Calculated properties

Q: What does GGA-PBEsol give for RbKZnO2 [I4mm]?
A: The bulk modulus is 30 GPa.